First-principles data

K2PbUTe4 in #10 by r²SCAN+rVV10 → average volume per atom 36.8 A^3/atom
Ba2Co4Si5 in #63 by r²SCAN → average volume per atom 16.6 A^3/atom